Computed values

## Cu2HfSc3 (110) surface (P4/mmm), thickness t = 4.5 Å
r2SCAN+SOC results
work function φ: 3.29 eV

## CoAsO4 (Imma), point defect Ge(As), 1 in every 4 substituted
DFT (PBEsol) results
total magnetization of the cell: 1 Bohr magnetons
highest spin moment of any atom: 0.200 Bohr magnetons

## InAg6Sb (I4/mmm)
DFT (PBEsol) results
formation energy from the elements: 0.02 eV/atom

## caesium bromide, thin (10-10)-oriented layer, roughly 13 Å in thickness, outermost Cs sites occupied by K
hybrid DFT (HSE06) results
calculated electronic band gap: 5.08 eV

## AlZnCa4 (110) surface (P4/mmm), thickness t = 13.0 Å
DFT (PBEsol) results
specific surface energy: 0.66 J/m2

## Cu5Pd6Ta (010) surface (Cmmm), thickness t = 17.6 Å
DFT (PBEsol) results
mean density of states in a window of roughly ±0.2 eV centred on EF: 0.322 states/eV per atom

## Mg3Ga2GeO8 (Cm), neutral Mg-on-Ga antisite (site 2 of 2), 28-atom cell
HISS results
calculated widest DOS gap near the Fermi level EF: 3.196 eV
calculated E_LUMO − E_HOMO: 3.196 eV
total magnetization of the cell: 1 Bohr magnetons
highest spin moment of any atom: 0.576 Bohr magnetons

## TaCaGe (P4/nmm), point defect C(i)⁰, 24-site supercell
optB88-vdW results
mean density of states in a window of roughly ±0.4 eV centred on EF: 0.300 states/eV per atom

## ScBi2SbSe6 (Cm), sheet, 2 layers
DFT (LDA) results
remark: doubtful
ionisation energy: 5.92 eV

## Zr8N2O (C2/m), point defect v(Zr)⁰ (3-fold site), pure-element reservoirs, 33-atom supercell
hybrid DFT (HSE06) results
remark: doubtful: it includes the strain energy of another functional's geometry
energy of formation: 4.72 eV

## LaCu2F6 (C2/m), (110) surface, 3.7 Å film
HISS results
remark: doubtful: this k-mesh is coarse for a metal
ionisation energy: 4.97 eV

## 4Hb-tantalum disulphide, point defect Te(Ta) (site 1 of 2), 8.33% Te doping
r2SCAN+D3(BJ) results
mean density of states in a window of roughly ±0.4 eV centred on EF: 0.522 states/eV per atom

## Ni2SrSi2N (I4/mmm), point defect Si(Ni)⁰, pure-element reservoirs, 30-atom supercell
OFR2 results
remark: doubtful: it includes the strain energy of another functional's geometry
energy of formation: 1.25 eV

## Pd6Ca2Ge3 (P-62m)
DFT (PBEsol) results
elastic stiffness c33: 170.0 GPa
elastic stiffness c44: 46.49 GPa
νH: 0.355
longitudinal sound velocity vl (polycrystalline): 4.411 km s⁻¹
polycrystalline shear wave velocity: 2.092 km s⁻¹
ΘD (elastic): 268.0 K

## GeTe (P3m1), sheet, 2 layers
hybrid DFT (HSE06) results
remark: doubtful
electron affinity (EA): 3.96 eV
expt.: GeTe (R3m): electron affinity 4.2 eV (2e+20 carriers per cm³, from Al-Al2O3-GeTe junction, tunnelling)

## Nb2ZrC3 (010) surface (Immm), thickness t = 9.0 Å
DFT (PBEsol) results
work function φ: 3.54 eV

## lithium hexafluoroplatinate(IV) (P42/mnm), (100)-oriented surface, thickness t = 4.6 Å
DFT (r2SCAN) results
specific surface energy: 1.16 J/m2

## MgAgInSe3 (Cm), (010) surface, 4.2 Å film
HSE12s results
calculated electronic band gap: 2.79 eV

## Hg3Cd5Se6Te2 (P1), point defect v(Cd)⁰ (site 4 of 5), pure-element reservoirs, 32-atom supercell
DFT (r2SCAN) results
energy of formation: 3.18 eV

## Al2InZn2, thin (100)-oriented layer, slab thickness of about 10 Å, indexed in the ordered cell, In atoms nearest the surface replaced with Mg
DFT (PBEsol) results
calculated electronic band gap: 0.00 eV

## Al5Ag6 (Cm), point defect v(Ag)⁰ (site 1 of 6), 33-site supercell
DFT (r2SCAN) results
average displacement of first-nearest-neighbor atoms away from the defect site: -0.043 Å
greatest distance moved by any host atom: 0.107 Å

## Ga3NiRh2 (P4/mmm)
HSEsol results
mean density of states in a window of roughly ±0.4 eV centred on EF: 0.306 states/eV per atom

## PdZr3Hf3Sb2 (P31m), point defect v(Zr)⁰, 27-site supercell
DFT (r2SCAN) results
mean density of states in a window of roughly ±0.4 eV centred on EF: 0.750 states/eV per atom

## MoSi2-type Au2Al (I4/mmm), (100) surface, 6.7 Å film
hybrid DFT (HSE06) results
mean density of states in a window of roughly ±0.2 eV centred on EF: 0.302 states/eV per atom